Calculations on Y<sub>2</sub>BaSe<sub>4</sub> [Pnma, No. 62] (T = 300 K) with r2SCAN+rVV10 yield a lattice thermal conductivity (κ<sub>l</sub>) along [100] of 1.8 W/(m·K), a lattice thermal conductivity along the b axis of 4.1 W/(m·K) and a c-axis phonon thermal conductivity k<sub>ph</sub> of 1.9 W/(m·K). With r2SCAN meta-GGA, we obtain for YAsO3 [R3m] a wavenumber of the most intense infrared band of 587 1/cm, an intensity of the strongest IR band of 1997 km/mol, a combined IR intensity of all vibrational modes of 3409 km/mol and a highest polar LO phonon frequency of 749 1/cm. Calculations on LaMnSbO [P4/nmm] with r2SCAN meta-GGA yield a La phonon band center of 124 1/cm, a Mn phonon band center of 164 1/cm, a Sb phonon band center of 114 1/cm and an O phonon band center of 340 1/cm. Calculations on positive charge carriers (holes) in BS<sub>2</sub>F<sub>3</sub> [C2/c, No. 15] with HSE06 with spin–orbit coupling yield a thermopower S with 1e+18 carriers/cm³ at 600 K of 751 μV K⁻¹, a thermopower S with 1e+19 carriers/cm³ at 600 K of 553 μV K⁻¹, a thermopower S with 1e+20 carriers/cm³ at 600 K of 355 μV K⁻¹ and a thermopower S with 1e+21 carriers/cm³ at 600 K of 162 μV K⁻¹.